[HSE06 ΔSCF on r2SCAN+rVV10 geometries] (101)-oriented α-cristobalite SiO2 with a single-silanol surface concentration of 4.9 × 10¹⁴ cm⁻², O atom (in C7H12HfNO2; bonded to O and Hf) of the adsorbed product of the step O-Hf(C5H5)(NMe2)2* + H2O2 → O-Hf(C5H5)(NMe2)(OOH)* + HNMe2 (earlier: HfCp(NMe2)3 binds at O-H and loses NMe2 as HNMe2), coverage 0.61 per nm² (remark: its lab check passed, but had no case like this; the product may have lower forms; less sure, as electrons probably drifted into a level that the hole pulls down): O 1s binding energy (referenced to the vacuum level of the adsorbate-free surface, calibrated to one measured line) = 538.05 eV, O 1s CLS relative to the substrate component = 0.09 eV
[PBEsol ΔSCF on r2SCAN+rVV10 geometries] α-Al2O3 (0001) (hydroxylated, bridging OH: 15.3 nm⁻²), surface O atom (bonded to H and 2 Al, and to Zn of the adsorbate; donating 2 H bonds to O; level with the adsorbate-free surface's top heavy atom) beside intact adsorbed ZnEt2, coverage 0.73 per nm² (remark: its lab check passed, but had no case like this): O 1s binding energy (referenced to the vacuum level of the adsorbate-free surface, calibrated to one measured line) = 535.76 eV, O 1s CLS relative to the substrate component = 1.42 eV
[PBEsol ΔSCF on r2SCAN+rVV10 geometries] (OH + H)/Si(100)-(2×1) (one pair per dimer, all OH on one side of the row), O atom (in CH2O2; bonded to C, and to Si of the surface) of reacted HCOOH (inserted into a surface Si-Si bond), coverage 0.85 per nm² (remark: other products may be lower): O 1s binding energy (referenced to the vacuum level of the adsorbate-free surface, calibrated to one measured line) = 536.31 eV
[PBEsol ΔSCF on r2SCAN+rVV10 geometries] hydroxylated wurtzite ZnO(0001) (5.6 bridging OH/nm²), surface O atom (bonded to 3 Zn, and to Zn of the adsorbate; level with the adsorbate-free surface's top heavy atom) beside the adsorbed product of the step O-ZnEt* + O3 → O-Zn(CH2CH2-OOOH)* (earlier: ZnEt2 binds at O-H and loses Et as C2H6), coverage 0.92 per nm² (remark: its lab check passed, but had no case like this; the slab has an unscreened polarization field; the slab's own field lowers the top's lines by roughly 0.2 eV against the substrate's; the product may have lower forms): O 1s binding energy (referenced to the vacuum level of the adsorbate-free surface, calibrated to one measured line) = 532.91 eV, O 1s CLS relative to the substrate component = -0.61 eV
[r2SCAN ΔSCF on r2SCAN+rVV10 geometries] bare monoclinic-phase HfO2 (001) substrate, O atom (in OH; bonded to H, and to 2 Hf of the surface) of reacted acetic acid (split into C2H3O (on Hf and O) and OH (on Hf)), coverage 0.95 per nm² (remark: its lab check passed, but had no case like this; the surface is metastable, as it has a lower form; other products may be lower): O 1s binding energy (referenced to the vacuum level of the adsorbate-free surface, calibrated to one measured line) = 537.14 eV, O 1s CLS relative to the substrate component = 1.09 eV, initial-state O 1s chemical shift referenced to the substrate signal = 0.00 eV, O 1s final-state shift vs. the substrate line = 1.09 eV
[r2SCAN ΔSCF on r2SCAN+rVV10 geometries] adsorbate-free hexagonal La2O3(0001), surface O atom (bonded to 3 La, and to Mo of the adsorbate; 0.1 Å below the adsorbate-free surface's top heavy atom) beside the adsorbed product of the step MoO2Cl2 → MoO2Cl* + Cl*, coverage 0.83 per nm² (remark: its lab check passed, but had no case like this; the product may have lower forms; a little less sure, as it converged slowly): O 1s binding energy (referenced to the vacuum level of the adsorbate-free surface, calibrated to one measured line) = 533.52 eV
[PBEsol ΔSCF on r2SCAN geometries] m-HfO2(010) with TiN(001) top and bottom electrodes, O atom (bonded to 2 Hf at 1.97 to 2.01 Å with an angle of 140°; 4.3 Å into the monoclinic HfO2(010) from the electrode's outer plane) in a stack (remark: atoms' shifts narrowly missed their lab check; one small model of the interface; the stack has a lower, rebuilt form; the oxide's binding energies are probably too high): O 1s core-level binding energy referenced to EF and calibrated against one experimental peak = 530.88 eV
[r2SCAN ΔSCF on r2SCAN+rVV10 geometries] bare amorphous InGaZnO4, surface O atom (bonded to Ga, Zn and In, and to Zr of the adsorbate; 1.7 Å below the adsorbate-free surface's top heavy atom) beside intact adsorbed ZrCl4, coverage 0.86 per nm² (remark: its lab check passed, but had no case like this; one small patch, and a learned potential made the glass): O 1s binding energy (referenced to the vacuum level of the adsorbate-free surface, calibrated to one measured line) = 536.42 eV, O 1s CLS relative to the substrate component = 0.38 eV, initial-state O 1s chemical shift referenced to the substrate signal = 0.50 eV, O 1s final-state shift vs. the substrate line = -0.12 eV
[r2SCAN ΔSCF on r2SCAN+rVV10 geometries] clean Ir(111) surface, O atom (in CO; bonded to C) of reacted COS (split into CO (on Ir) and S (on Ir)), coverage 0.98 per nm² (remark: its lab check passed, but had no case like this; other products may be lower): O 1s core-level binding energy relative to EF (calibrated against one experimental peak) = 532.13 eV
[r2SCAN ΔSCF] monoclinic HfO2(010) between Mo(110) electrodes with 5.6 more O per nm², O atom (bonded to 2 Hf at 2.01 to 2.16 Å and 1 Mo at 2.14 Å; 2.1 Å into the monoclinic HfO2(010) from the electrode's outer plane) in a stack (remark: atoms' shifts narrowly missed their lab check; one small model of the interface; the oxide's binding energies are probably too high): O 1s core-level binding energy referenced to EF and calibrated against one experimental peak = 530.03 eV
[RPBE ΔSCF on r2SCAN+rVV10 geometries] Mo(110), with half a layer of O in threefold hollows (2×1), surface O atom (bonded to 3 Mo, and to Hf of the adsorbate; 0.1 Å above the adsorbate-free surface's top heavy atom; one of 2 alike) beside intact adsorbed HfBr4, coverage 0.89 per nm² (remark: its lab check passed, but had no case like this; partly dissociated, with a bond stretched by over 18%): O 1s core-level binding energy relative to EF (calibrated against one experimental peak) = 531.00 eV
[RPBE ΔSCF on r2SCAN+rVV10 geometries] clean Ru(0001) surface, O atom (bonded to 3 Ru of the surface) of adsorbed atomic O, coverage 0.99 per nm²: O 1s core-level binding energy relative to EF (calibrated against one experimental peak) = 530.43 eV
[PBEsol ΔSCF on r2SCAN+rVV10 geometries] clean anatase TiO2(101), surface O atom (bonded to 2 Ti, and to Hf of the adsorbate; level with the adsorbate-free surface's top heavy atom; one of 2 alike) beside the adsorbed product of the step Hf(NMe2)4 → Hf(NMe2)3* + NMe2*, coverage 0.86 per nm² (remark: its lab check passed, but had no case like this; the product may have lower forms): O 1s binding energy (referenced to the vacuum level of the adsorbate-free surface, calibrated to one measured line) = 535.71 eV, O 1s CLS relative to the substrate component = 0.04 eV
[RPBE ΔSCF on r2SCAN+rVV10 geometries] O-terminated TiN(111) (1 ML of O on the sites of the next N layer, with H on one third of the O atoms), O atom (bonded to Ru, and to Ti of the surface; one of 2 alike) of intact adsorbed RuO4, coverage 1.08 per nm² (remark: its lab check passed, but had no case like this; an idealized termination; partly dissociated, with a bond stretched by over 18%; a bond of the surface opens): O 1s core-level binding energy relative to EF (calibrated against one experimental peak) = 529.95 eV
[PBEsol ΔSCF on r2SCAN+rVV10 geometries] clean MgO(100) surface, O atom (bonded to Mo, and to Mg of the surface; O-Mo 1.72 Å, O-surface Mg 2.13 Å) of intact adsorbed MoO2Cl2, coverage 0.71 per nm² (remark: its lab check passed, but had no case like this; a bond of the surface opens; less sure, as electrons probably drifted into a level that the hole pulls down): O 1s binding energy (referenced to the vacuum level of the adsorbate-free surface, calibrated to one measured line) = 535.36 eV, O 1s CLS relative to the substrate component = 1.32 eV
[PBEsol ΔSCF on r2SCAN+rVV10 geometries] clean Cu(111) surface, O atom (in O2S; bonded to S, and to Cu of the surface; one of 2 alike) of reacted SO2Cl2 (split into O2S (on Cu) and 2 × Cl (on Cu)), coverage 1.14 per nm² (remark: its lab check passed, but had no case like this; other products may be lower): O 1s core-level binding energy relative to EF (calibrated against one experimental peak) = 530.95 eV
[r2SCAN ΔSCF on r2SCAN+rVV10 geometries] clean C54 TiSi2(001) surface, O atom (bonded to C, and to Si and Ti of the surface) of intact adsorbed EtCOOH, coverage 0.64 per nm² (remark: its lab check passed, but had no case like this; the thin slab distorts; the surface is metastable, as it has a lower form; a bond of the surface opens): O 1s core-level binding energy relative to EF (calibrated against one experimental peak) = 532.09 eV